Simulation summary

Formula & Case & Theory & Remark & Si 2p3/2 core ionization energy (relative to the vacuum level of the surface with no adsorbate, calibrated using one experimental peak) [eV] \\
\hline
α-Al$_{2}$O$_{3}$ (0001) (hydroxylated, bridging OH: 15.3 nm⁻²) & Si atom (bonded to 3 Cl and Si) of intact adsorbed Si2Cl6, adsorbed at a surface density of 0.73 × 10¹⁴ per cm² & PBEsol ΔSCF on r2SCAN+rVV10 geometries & its lab check passed, but had no case like this; partly dissociated, with a bond stretched by over 18%; a bond of the surface opens & 106.34 \\